Computed values

## Ho3TlN (Pm-3m)
r²SCAN results
volume per atom: 21.5 A^3/atom

## Zn2SnGeP4 (I-4)
r²SCAN+rVV10 results
volume per atom: 21.0 A^3/atom